## SnGe3 in P3m1
HSEsol results
theoretical band gap: 0.00 eV

## Co<sub>5</sub>Cr in Cmmm
GGA-PBEsol results
remark: doubtful
theoretical band gap: 0.00 eV

## In2GaP3 in P3m1
GW (G0W0@PBE) results
theoretical band gap: 1.10 eV

## RuSrBa<sub>2</sub>S<sub>6</sub> in R-3
HSE06 hybrid DFT results
remark: not the ground state
theoretical band gap: 0.00 eV

## AuRb<sub>2</sub>Br in R-3m, lattice fixed to that of Rb<sub>2</sub>AuCl
r²SCAN+D4 results
theoretical band gap: 3.13 eV

## rhombohedral bismuth ferrite, (0001) plane strained biaxially by -1%
PBEsol+DMFT results
theoretical band gap: 3.00 eV

## GaZnZrHf in I-4m2
WC results
theoretical band gap: 0.00 eV

## ordered Ag<sub>2</sub>ZnIn<sub>0.5</sub>Ga<sub>0.5</sub> in Cmmm
GGA-PBEsol results
theoretical band gap: 0.00 eV

## NbHfSi<sub>2</sub>As<sub>2</sub> in P4mm
MS1 results
theoretical band gap: 0.00 eV

## Hf3W2 in R-3m, on the lattice of Ta3W2
r²SCAN+SOC results
theoretical band gap: 0.00 eV

## InS (indium monosulfide) in R-3m
rev-vdW-DF2 results
theoretical band gap: 0.57 eV
experiment: InS (orthorhombic, Pnnm): band gap 1.9 eV

## SnCu<sub>4</sub>Ni in F-43m
HSEsol results
theoretical band gap: 0.00 eV

## GaBr2I in C2/m, at 1 GPa
GLLB-SC results
theoretical band gap: 4.46 eV

## Cd3HgSe2STe in Cm
HSE12 results
theoretical band gap: 1.16 eV

## PbCoRuO<sub>6</sub> in P312, P = 4 GPa
HSEsol results
remark: doubtful
theoretical band gap: 1.06 eV

## Ta2Mo3 in I4/mmm, on the lattice of W2Mo3
r²SCAN+D3(BJ)+SOC results
theoretical band gap: 0.00 eV